Calculated properties

| Formula | Case | Theory | Remark | Result |
|---|---|---|---|---|
| (2×1)-reconstructed silicon (100) surface with one hydrogen atom bonded to each dimer atom | recoil ejection of H from the surface, primary knock-on atom H in the topmost position, 1 H–Si bond to the slab, directed along the normal toward vacuum, 1.18 nm² cell, 0 K | RPBE on r²SCAN geometries | the same calculation in r2SCAN missed its lab check on differences between elements' cohesive energies | unrelaxed removal energy of neutral H (all atoms fixed) 3.35 eV |
| α-cristobalite SiO2(101) with 4.9 Si-H per nm² | recoil ejection of H from the surface, primary knock-on atom H in the topmost position, 1 H–Si bond to the slab, directed along the normal toward vacuum, 1.63 nm² cell, 0 K | HSE06 on r²SCAN geometries | not checked against measurements | unrelaxed removal energy of neutral H (all atoms fixed) 4.26 eV |
| β-Si3N4(0001) with 6.0 F and 6.0 NH per nm² | recoil ejection of N from the surface, T = 0 K, cell area A = 1.50 nm², outward recoil ⊥ surface, N bound to 3 substrate Si atoms, height −1.13 Å relative to the topmost atom | DFT-r2SCAN | not checked against measurements | unrelaxed removal energy of neutral N (all atoms fixed) 11.65 eV |
| Si0.5Ge0.5(100)-(2×1), with one H on each dimer atom, then modified (added HCl: 3.3 per nm²) | recoil ejection of GeH2 from the surface, kick along the outward normal to the group GeH2 as a whole, which has 2 Ge-Ge bonds to the surface and whose Ge lies 3.37 Å below the highest atom, 1.22 nm² cell at 0 K | RPBE on r²SCAN geometries | not checked against measurements | unrelaxed removal energy of neutral GeH2 (all atoms fixed) 3.33 eV |
| chlorinated monoclinic HfO2(-111), with 2.3 terminal Cl and 6.9 bridging Cl per nm² | recoil ejection of Cl from the surface, primary knock-on atom Cl in the topmost position, 1 Cl–Hf bond to the slab, directed along the normal toward vacuum, 1.31 nm² cell, 0 K | PBEsol on r²SCAN geometries | not checked against measurements | unrelaxed removal energy of neutral Cl (all atoms fixed) 5.28 eV |